DFT results

[r²SCAN] tetragonal TaO2 [I41/amd], (110) surface plane, thickness t = 7.1 Å (remark: doubtful): work function = 3.5 eV
[GGA-PBE] orthorhombic CoFeN [Pmn21], (100) surface plane, thickness t = 7.0 Å: surface energy = 1.6 J/m2
[DFT-LDA] rhombohedral SnCdSb2 [R3m], Bi(Sn) defect, 1-in-7 replacement: density of states within about 0.4 eV of the Fermi level = 0.267 states/eV per atom
[HSE06@PBE] tetragonal KCsF2 [P4/mmm]: calculated smallest direct gap = 7.190 eV
[WC] orthorhombic TiWO4 [Pmma]: volume = 11 Å³/atom
[PBE+D3(BJ)] rhombohedral Al2SeS [R3m], 2D sheet, number of layers: 4: mean distance to the nearest neighbour = 2.382 Å, height between the outermost atoms = 28.77 Å, mean spacing of the layers = 7.986 Å
[PBEsol+D3] monoclinic AlIn4As2P2Sb [C2]: volume = 27 Å³/atom
[GGA-PBEsol] TiW2CN2 [P-6m2], Mn substituting for W, 1 in 8 (remark: doubtful): substitution energy = 1.3 eV
[GGA-PBE] cubic RhNb3 [Pm-3n], neutral v(Rh) defect, supercell of 32 atoms: density of states within about 0.4 eV of the Fermi level = 0.973 states/eV per atom
[DFT-LDA] FeB-type HfSi, (100) surface plane, thickness t = 13.6 Å: density of states within about 0.2 eV of the Fermi level = 0.478 states/eV per atom
[PBE0@PBE] InP, (110) film, about 8 Å thick: calculated band gap = 2.6 eV
[revTPSS] monoclinic Na2CO3 [C2/m], B(C) defect, 25% B doping: net spin moment of the cell = 1.008 μB, largest spin moment on one atom = 0.252 μB
[GGA-PBEsol] hexagonal AuPtBa2As2 [P-6m2] (remark: doubtful): density of states within about 0.4 eV of the Fermi level = 0.331 states/eV per atom
[GGA-PBEsol] hexagonal VGaC2 [P63mc] (remark: doubtful): mean electronic relative permittivity = 20.22, long-wavelength refractive index (mean over directions) = 4.496
[r²SCAN] cassiterite (SnO2), (100) surface plane, thickness t = 12.1 Å: ionization potential = 8.4 eV [experimental value: SnO2 (P42/mnm): ionisation energy = 8.6 eV]
[r²SCAN] zincblende AlP: formation energy = -0.7 eV/atom [experimental value: formation enthalpy = -164.4 kJ/mol (zincblende, 298.15 K)]